Computed values

r2SCAN+rVV10 gives LiClF (P-1, #2) a magnitude of the Cl quadrupole coupling constant of 107 MHz, a maximum chlorine nuclear quadrupole resonance (NQR) frequency of 53.4 MHz, a principal EFG component Vzz at the F site of 0.95 ×10²¹ V/m² and an EFG asymmetry parameter η at the F site of 0.57.
DFT-HSE06 predicts that CrTeS4 (P2/m, #10) has a calculated minimum direct band gap of 0.75 eV.